Simulation summary

[ωB97X-D3(BJ)] gaseous BMe2(acac)⁺, doublet, cation of: (acetylacetonato)dimethylborane: shortest central atom–ligand distance d(B–C) = 1.562 Å, maximum B–C distance (central atom to ligand) = 2.124 Å, distance from central B to ligand O = 1.430 Å, angle between two B–C bonds = 100 deg, θ_min(C–B–O) = 98 deg, largest angle subtended at B by C and O = 119 deg